Calculated properties

Formula, Case, Method, Remark, Result
C2H6 on the bare p(2×2)-reconstructed Ge(100) surface with buckled dimers, "adsorbed as the whole molecule, 0.78 per square nanometre", r2SCAN+rVV10, -, "d_min(H_ads···Ge_surf), nonbonded 2.77 Å; largest Δd(C-H) on adsorption 0.006 Å; largest change in C–C bond distance upon adsorption -0.001 Å"
one Cr atom on free-standing pristine monolayer 1H-MoTe2, -, rev-vdW-DF2 on r2SCAN+rVV10 geometries, not checked against measurements; the top is a crossing of two electronic states; a trap on the path costs more to leave; assumes that the spin changes freely, energy barrier for passing through the monolayer from the landing site 1.26 eV
CH3C(CH2)(CH3)N(ads) → CH3C(CH3)N(ads) + CH2(ads) on Mo(321), -, optB88-vdW//rev-vdW-DF2, not checked against measurements, "reaction energy relative to isolated adsorbed species, without coadsorbate interactions 0.27 eV"
"bare Ru(0001) versus 4H-SiC(0001), with one H on each top Si atom", "initial uptake of bis(ethylcyclopentadienyl)ruthenium with no inhibitor, precursor partial pressure 10 Pa", transition-state theory on rev-vdW-DF2//r2SCAN+rVV10 (no better than guessing on published processes), "this method missed its lab check on sticking probabilities; first steps on ideal surfaces, not a film's selectivity; this approach missed its lab check on selectivity; uptake on H-terminated SiC is rough; uptake on Ru(0001) may be too high", log10 of the uptake rate on Ru(0001) over that on H-terminated SiC (150 °C) 37.3; log10 of the uptake rate on Ru(0001) over that on H-terminated SiC (250 °C) 31.0; log10 of the uptake rate on Ru(0001) over that on H-terminated SiC (350 °C) 26.7
the gas-phase protolysis CoCl2 + N2H4 → Co(NH2NH)Cl + HCl, -, ωB97X-D3(BJ), -, entropy of reaction at 298 K and 1 bar 10.4 J/(mol K); change in zero-point energy on reaction -16.0 kJ mol⁻¹
the reaction cyclo[C(C(C)(CH3))CCC(CH)CHCH]* → cyclo[C(C(C)(CH3))CCC(C)CHCH]* + H* on Ru(0001), -, harmonic transition-state theory on r2SCAN+rVV10//rev-vdW-DF2, the same calculation in rev-vdW-DF2 missed its lab check on barriers, "log10 k_fwd (s⁻¹) at 200 °C 8.8; log10 k_fwd (s⁻¹) at 300 °C 9.7; log10 k_fwd (s⁻¹) at 400 °C 10.2; log10 of the reverse rate coefficient in s⁻¹ per surface site at 300 °C, for unit coverages of the reacting species 7.6"
Cl-covered Si(001)-(2×1) whose reaction site has one P atom directly underneath, "reaction H(g) + Cl* → HCl(g) (abstraction by a radical) at a surface Si atom, cell cross-section 2.36 nm² parallel to the surface", RPBE//r2SCAN+rVV10, r2SCAN+rVV10 missed its lab check on barriers, "activation barrier from the adsorbed state 0.13 eV; apparent activation energy (TS relative to the separated reactants) 0.22 eV; reverse reaction barrier relative to the adsorbed product state 1.98 eV; overall activation energy, largest rise from any state to a later one, with desorption included 0.22 eV"
dissociative electron attachment to gas-phase Ru(NH3) giving Ru⁻ + NH3, -, r2SCAN-D4//ωB97X-D3(BJ), not checked against measurements; a ground state's spin is unsure; an atom's spin-orbit lowering may be too small, thermodynamic threshold (T = 0 K) -0.39 eV
neutral Ca atom interacting with a neutral Sr atom in vacuum, "lowest electronic state found, relative to the separated-atom limit", scalar-relativistic PBE0, not checked against measurements, interatomic potential at 2 Å 5.762 eV; interatomic potential at 2.2 Å 3.655 eV; interatomic potential at 2.4 Å 2.535 eV; interatomic potential at 2.6 Å 1.880 eV; interatomic potential at 2.8 Å 1.368 eV; interatomic potential at 3 Å 0.913 eV
HCN adsorbed on HfN(100) exposing both Hf and N atoms, -, r2SCAN+rVV10//rev-vdW-DF2, the same calculation in rev-vdW-DF2 missed its lab check; the program warned about an electronic state, "E_ads (negative if bound) -2.22 eV; formation energy relative to CH4(g), NH3(g) and H2(g) 1.37 eV"
TS for the gas-phase reaction of C6H5NH2 with cyclo[CH2SiH2CH2SiH2] to give C6H5NHSiH2CH2SiH2CH3, singlet path; second reactant: a molecular model of a carbosilane ring of two Si; surface modeled: a low-k organosilicate, ωB97X-D3(BJ), -, breaking H–N bond length 1.07 Å; Mayer bond index of the breaking H···N bond 0.75; breaking Si–C bond length 2.55 Å; Mayer bond index of the breaking Si···C bond 0.42; length of the developing hydrogen–carbon bond 1.88 Å; forming-bond H-C Mayer BO 0.25
polar orthorhombic (Pca21) Hf0.5Zr0.5O2 with Sc on 3.12% of the cation sites and P on 3.12% of the cation sites, "stress-free, one quasi-random Hf15Zr15ScPO64 cell", r2SCAN+rVV10, -, volume per cation site 33.57 Å^3; mean displacement of the anions along the polar axis from the cubic fluorite positions 0.257 Å
freestanding (110)-oriented monoclinic ZrO2 (P21/c) thin film with a thickness of 4 cation layers, clean surface, HSE06 on r2SCAN+rVV10 geometries, not checked against measurements; the k-mesh can miss a band edge, VBM depth below the mean vacuum level of the two faces 6.90 eV; electron affinity referenced to the mean vacuum level of the two surfaces 1.62 eV; calculated energy band gap (counting any surface states) 5.28 eV
mirror-symmetric WS2/MoS2/WS2 trilayer in the AbA/BcB/AbA configuration, "registry given bottom first, anions in caps, strained to a shared lattice constant a", optB86b-vdW, not checked against measurements, unit cell length a 3.166 Å; per-interface interlayer cohesive energy 25.19 meV/Å^2; dipole potential step (upper vacuum relative to lower vacuum) 0.0 mV; out-of-plane dipole moment per unit area P_2D (positive upward) 0.000 pC/m
amorphous indium gallium oxide with an atomic In:Ga ratio of 1:2, "In atom (bonded to 5 O and 1 H; to 5 O without the defect; 2.12 Å from the defect) at an O vacancy holding one H (charge +1; as H on metal; the missing O was bonded to 4 In; nearest metals In at 2.1 Å, In at 2.2 Å, In at 2.3 Å, Ga at 3.3 Å and In at 3.6 Å)", LAK on r2SCAN geometries, "such values missed their lab check, which had only other elements; a learned potential made the glass", ¹¹⁵In quadrupolar coupling constant C_Q 159 MHz
gas-phase dissociative ionization e⁻ + InH3(OMe2) → InH2(OMe2) + H⁺ + 2 e⁻, -, CCSD(T)//ωB97X-D3(BJ), not checked against measurements, thermodynamic threshold (T = 0 K) 16.75 eV
"(In,Ta)-codoped HfO2 in the non-polar Pbcn phase, with In on 12.5% and Ta on 12.5% of cation sites", "zero stress, one Hf24In4Ta4O64 special quasirandom structure (SQS)", r2SCAN meta-GGA, not checked against measurements, calculated energy band gap (counting any defect levels) 4.45 eV
gaseous tris(tert-butoxo)bismuth (Bi(OtBu)3), "C atom (bonded to O and 3 C; one of 3 alike), free molecule", r2SCAN ΔSCF on r2SCAN+rVV10 geometries, "its lab check passed, but lacked some of these elements", "C 1s BE (vs. E_vac, one-point calibration to experiment) 291.64 eV; XPS chemical shift of C 1s vs. C bonded to 4 H in CH4(g) 0.80 eV; C 1s binding-energy shift excluding final-state relaxation, relative to C coordinated to 4 H in gaseous CH4 2.13 eV; final-state term of ΔBE(C 1s) vs. gas-phase CH4 (reference C bonded to 4 H) -1.33 eV"
amorphous organosilicate dielectric (SiCOH) containing one -CH3 group per silicon atom (simulated as Si22C22O33H66), "reaction Si-O + H2 → Si-H + H-O of one molecule with one Si-O bond, single site chosen for a low-energy transition state: bond length 1.63 Å, Si under attack with 3 O and 1 C neighbors, departing O with 2 Si neighbors and a bond angle of 132°", rev-vdW-DF2 on r2SCAN+rVV10 geometries, the same calculation in r2SCAN+rVV10 missed its lab check on reaction energies; the glass is a bond-switching model, "ΔE_rxn (vs. free molecule + empty glass, negative = favourable) 1.22 eV"
OH-terminated α-cristobalite SiO2(101) with 4.9 single Si-OH groups per nm², "band of the O-C stretch of CH3 bonded to O (mixed with the skeletal bend at Hf bonded to five O; the 3rd highest in wavenumber of 3 such; one mode per cell) at the reacting site after the step O-H* + Hf(OMe)4 → O-Hf(OMe)3* + MeOH, cell covering 1.6 square nanometres", r2SCAN+rVV10, the product may have lower forms, mean length of the bonds involved in the stretch 1.424 Å; bond-parallel Cartesian force constant k∥ between the two bonded atoms 20.5 eV/Å²; contribution of the assigned motion to the band 58 %
"InGaZnO4 (amorphous, initially bare) after HF adsorption to a surface coverage of 7.7 per square nanometer", "removal of one surface atom as H2O(g), simulation cell with a 1.16 nm² cross-section parallel to the surface", rev-vdW-DF2//r2SCAN+rVV10, "not checked against measurements; a rebuilt layer, which a real surface needn't reach; an upper bound; one patch of a glass that a learned potential made", "removal energy of the most easily removed site found, with surface species providing any ligands 1.02 eV"
an isolated pair of neutral As and W atoms, "lowest electronic state found, classical scattering by the repulsive part of the potential, by centre-of-mass energy", scalar-relativistic Hartree-Fock, not checked against measurements, diffusion cross-section Q⁽¹⁾ at E = 100 eV 4.82 Å²; diffusion cross-section Q⁽¹⁾ at E = 300 eV 3.04 Å²; diffusion cross-section Q⁽¹⁾ at E = 1000 eV 1.70 Å²; diffusion cross-section Q⁽¹⁾ at E = 3000 eV 0.953 Å²
Ge_Ga-H complex near the a-Al2O3/a-InGa3Zn2O8 interface, at a depth of 2.1 Å in amorphous InGa3Zn2O8 from interface 1, HISS, one site in one model; includes a wider rearrangement of the stack; not checked against measurements, "energy change on passivation, atoms exchanged with H2 molecules, Fermi level at midgap of amorphous InGa3Zn2O8 (negative if exothermic) -1.90 eV"
Ge_Ir defect 4.4 Å beneath the Al/Ir-terminated (110) surface of IrAl, -, BEEF-vdW on rescaled rev-vdW-DF2 geometries, the same calculation in rev-vdW-DF2 missed its lab check on pure metals, "E_sub (Ge replacing Ir, solid Ge and Ir as references) 3.36 eV"